Within r2SCAN, TaNbN2 (P-6m2) (remark: doubtful) is found to have a density of states within about 0.2 eV of the Fermi level of 0.046 states/eV per atom.